Calculations on a two-dimensional crystal of TiAsCl in P3m1 (1-layer) with r²SCAN+rVV10 (remark: doubtful) yield an IP of 5.47 eV. With PBEsol, we obtain for the In_Ti defect (site 3 of 3) in TiSiC2 in P3m1 (1/9 substitution) (remark: doubtful) a cell spin magnetic moment of 0.247 μ_B and a maximum local spin moment of 0.006 μ_B. Calculations on Nb2S3Se in P3m1 with PBE+D3(BJ) yield an a of 3.328 Å and a c lattice constant of 11.68 Å. With LAK, we obtain for AlP in C2/m a mean atomic volume of 21.4 A^3/atom. Calculations on Cd4Mg2Te5S in Cm with PET-MAD-S 1.6 (machine-learned potential) yield a mean atomic volume of 32.6 A^3/atom. Calculations on the neutral Vac_Zr defect (3-fold site) in MoZrN2 in P-6 (36-atom supercell) with PBEsol yield a near-Fermi-level density of states (DOS, window half-width ≈ 0.4 eV) of 0.251 states/eV per atom. With PBE, we obtain for a (010)-oriented NiRuSi2 surface in Pmn21 (film thickness 16.4 Å) a work function φ of 4.63 eV. With revPBE, we obtain for a (11-20)-oriented Ga3AsSb2 surface in P3m1 (film thickness 6.4 Å) an IP of 4.57 eV.